r²SCAN predicts that Sc2 Si1 Te1 (R-3m) has a resistivity ρ<sub>a</sub> at T = 300 K of 21 μΩ cm and an electrical resistivity along the c axis at 300 K of 24 μΩ cm.

r²SCAN gives Ti<sub>2</sub>SnC MAX phase a resistivity ρ<sub>a</sub> at T = 300 K of 11 μΩ cm and an electrical resistivity along the c axis at 300 K of 28 μΩ cm.

r²SCAN gives SmPdZn (P-62m) a resistivity ρ<sub>a</sub> at T = 300 K of 68 μΩ cm and an electrical resistivity along the c axis at 300 K of 39 μΩ cm.

r²SCAN gives Ca2 Ir3 V1 (P6<sub>3</sub>/mmc) a resistivity ρ<sub>a</sub> at T = 300 K of 41 μΩ cm and an electrical resistivity along the c axis at 300 K of 28 μΩ cm.

r²SCAN predicts that Ti3SiC2 (P63/mmc) has a resistivity ρ<sub>a</sub> at T = 300 K of 17 μΩ cm and an electrical resistivity along the c axis at 300 K of 23 μΩ cm. As measured, it has a resistivity of 22 μΩ cm and a resistivity of 22 μΩ cm (312 MAX phase, 300 K).

r²SCAN gives CaNiSi2 (Cmcm) a resistivity ρ<sub>a</sub> at T = 300 K of 18 μΩ cm, a b-axis resistivity at 300 K of 32 μΩ cm and an electrical resistivity along the c axis at 300 K of 14 μΩ cm.

r²SCAN gives Ni3S2 (R32) a resistivity ρ<sub>a</sub> at T = 300 K of 18 μΩ cm and an electrical resistivity along the c axis at 300 K of 19 μΩ cm.

PBEsol + spin-orbit coupling gives Hf1 N1 Ti2 (Cmmm) a resistivity ρ<sub>a</sub> at T = 300 K of 29 μΩ cm, a b-axis resistivity at 300 K of 17 μΩ cm and an electrical resistivity along the c axis at 300 K of 15 μΩ cm.